DFT results

compound; symmetry; case; functional; remark; result
monoclinic BaCrTeO6; C2; -; r²SCAN; -; max. phononic bandgap width 17 cm^-1
tetragonal FeCoPdPt; I-4m2; -; r2SCAN + spin-orbit coupling; -; "m_orb(Pd) for M ∥ a 0.015 Bohr magnetons; m_orb(Pt) for M ∥ a 0.104 Bohr magnetons"
orthorhombic ordered BaTe0.5Se1.5; Immm; holes in the valence band; HSE06 + spin-orbit coupling; -; "absolute Seebeck coefficient S(T = 300 K) at doping level N = 1e+18 cm⁻³ 0 uV/K; absolute Seebeck coefficient S(T = 300 K) at doping level N = 1e+19 cm⁻³ 0 uV/K; absolute Seebeck coefficient S(T = 300 K) at doping level N = 1e+20 cm⁻³ -1 uV/K; absolute Seebeck coefficient S(T = 300 K) at doping level N = 1e+21 cm⁻³ -18 uV/K"
CuBSe2(110) covered by AgScSe2(10-12); -; -; r2SCAN+rVV10; -; work of separation W_sep 0.57 J/m^2
tetragonal La3AgIn2; P4/mmm; -; r²SCAN; -; "T_Curie 76 K; mean-field critical temperature 94 K; Curie–Weiss temperature 84 K"
rhombohedral LaAlO3; R-3c; point defect Al_{La}; r2SCAN with HSE06 band edges; -; "(0/-1) CTL above the VBM 4.90 eV; (0/-1) CTL below the CBM 0.41 eV; (-1/-2) CTL above the VBM 5.09 eV; (-1/-2) CTL below the CBM 0.22 eV"
AuZn2Ga8; C2/m; -; r²SCAN; -; "V_zz(Au) 3.66 ×10²¹ V/m²; η_Q(Au) 0.80; Au quadrupolar coupling constant C_Q (absolute value) 48.4 MHz; highest zero-field quadrupole resonance frequency of the Au nuclei 26.6 MHz"
defect chalcopyrite ZnGa2S4; -; point defect Ga_{i}, under the most favorable growth conditions for the defect; r2SCAN with HSE06 band edges; -; "E_f(q = +3, E_F = E_VBM) -3.89 eV; E_f(q = +2, E_F = E_VBM) -1.45 eV"
tetragonal Ti3IrPd2; P4/mmm; -; r²SCAN; -; "Pd quadrupolar coupling constant C_Q (absolute value) 2.96 MHz; highest zero-field quadrupole resonance frequency of the Pd nuclei 0.887 MHz"
tetragonal Ca2RuCu3Ge4; P-4m2; -; r²SCAN; -; "modulus of elasticity in shear 40.3 GPa; elastic modulus 106 GPa; universal anisotropy index A^U 0.18"
amorphous Al0.9Ba0.1O1.05N0.26 on 4H-SiC; -; -; r2SCAN with hybrid band edges; "a learned potential made the glass; this method missed its lab check"; VBM of the semiconductor relative to the insulator 1.739 eV
orthorhombic SrRh2Ga2; Fddd; -; r²SCAN; -; η_Q(Rh) 0.17